{"formula": "monoclinic Sc2Hf5Nb3C10(201)", "sg": "C2/m, No. 12", "xc": "r2SCAN", "surface energy [J/m²]": 2.21}